sodium metaborate (NaBO$_2$) in R$\bar{3}$c by HSE06 → calculated min. direct gap 4.86 eV